DFT results

We ran HISS on tetragonal ordered Sr$_{0.25}$Ca$_{0.75}$Mg in P4/mmm and found that its DOS within ~0.2 eV of E$_F$ is 0.760 states/eV per atom.
We ran rSCAN on NaCl-type ZnSe and found that its DOS within ~0.2 eV of E$_F$ is 0.264 states/eV per atom and its Fermi velocity averaged over the Fermi surface is 4.377 10⁵ m/s.